First-principles data

We ran HSE06 on Ta4NbW in C2/m (-1.6% biaxial strain in the (010) plane) and found that its calculated band gap is 0.00 eV. We ran LDA on ZnSnS2 in Pmc21 and found that its density of states within about 0.4 eV of the Fermi level is 0.034 states/eV per atom.